Computed values

According to r²SCAN, Ti dissolved interstitially in a-SiCN:H with 21% H (charge state +2, ground-state site in each structural model, averaged over models) (remark: this method missed its lab check; the glass is a bond-switching model; the guest binds to a flaw of the glass in some cells) has a distance from Ti to its nearest neighbor of 1.94 Å. According to r²SCAN, a single Ti impurity atom in glassy SiOₓ with x = 1.5 (charge state +2, ground-state site in each structural model, averaged over models) (remark: this method missed its lab check; the glass is a bond-switching model) has a distance from Ti to its nearest neighbor of 2.16 Å.